DFT-PBEsol predicts that a (10-10)-oriented surface of Lu-Ir-Al compound LuIrAl [P-62m, #189] (12.0 Å film) has a specific surface energy of 1.81 J m-2.